First-principles data

compound & symmetry & system & theory & remark & result \\
\hline
VTaTi$_{2}$Si$_{4}$ & Pmmm & +2.4% strain applied along the [100] axis & PET-OMat-S (machine-learned potential) & - & strain energy 3.585 meV/atom; axial stress under uniaxial loading (tensile positive) 3.254 GPa \\
IrMn$_{3}$ & P6$_{3}$/mmc & +1.6% (11$\bar{2}$0) biaxial strain, out-of-plane dimension fixed & PET-OMAD-S (machine-learned potential) & - & strain energy 11.96 meV/atom; direction-averaged in-plane stress σ$_{ip}$ (positive for tension) 10.27 GPa \\
Ga$_{2}$Fe$_{6}$C & P4/mmm & -3.6% (100) biaxial strain, out-of-plane dimension fixed & DFT (PBEsol) & doubtful & strain energy 51.84 meV/atom \\
Ba$_{2}$FeNbO$_{6}$ (barium ferroniobate) & P4/mmm & +2.4% strain applied along the [001] axis & PET-OMat-S (machine-learned potential) & not the ground state & strain energy 3.571 meV/atom; axial stress under uniaxial loading (tensile positive) 3.303 GPa \\